r2SCAN+rVV10//rev-vdW-DF2 predicts that the reaction HfH(NH2)CpCl2* → HfHCpCl2* + NH2* on Hf/N-terminated HfN(100) (remark: the same calculation in rev-vdW-DF2 missed its lab check) has a barrier height from the adsorbed reactant to the transition state of 0.79 eV. optB88-vdW//rev-vdW-DF2 predicts that the dissociation of adsorbed CH3OH to adsorbed CH3O and H on Ru(0001) with 2.5 preadsorbed acetylacetonate ligands per nm² (1.59 nm² cell, acac: acetylacetonate) (remark: the same calculation in rev-vdW-DF2 missed its lab check on clean surfaces' barriers) has a barrier height from the adsorbed reactant to the transition state of 0.78 eV and a reverse reaction barrier with respect to separately adsorbed products of 1.31 eV. r2SCAN+rVV10//rev-vdW-DF2 gives the reaction Hf(cyclo[C(CH2)CHCHCHCH])* → Hf* + cyclo[C(CH2)CHCHCHCH]* on Si-terminated HfSi(210) (axes b < c < a) (remark: the same calculation in rev-vdW-DF2 missed its lab check) a barrier height from the adsorbed reactant to the transition state of 3.17 eV. rev-vdW-DF2 gives the reaction CoH(PF3)2* → CoH(PF3)* + PF3* on Co/Si-terminated CoSi2(110) (remark: this method missed its lab check) a barrier height from the adsorbed reactant to the transition state of 0.71 eV.